First-principles data

| Crystal | System | Method | Remark | Result |
|---|---|---|---|---|
| elementary step cyclo[C(CH2CH3)CHCH(O)CHCHCH]* → cyclo[C(CHCH3)CHCH(O)CHCHCH]* + H* on the Mo(111) surface | - | RPBE//rev-vdW-DF2 | - | energy barrier for the surface reaction from the adsorbed initial state 0.24 eV |
| the reaction Rh(acac)(cod)* → Rh(cod)* + acac* on Rh(111) precovered with 1.3 acac per nm² | 1.57 nm² cell, acac: acetylacetonate, cod: 1,5-cyclooctadiene | rev-vdW-DF2 | this method missed its lab check on clean surfaces' barriers | energy barrier for the surface reaction from the adsorbed initial state 0.39 eV; Ea,app (from the gas-phase reactant) -1.98 eV |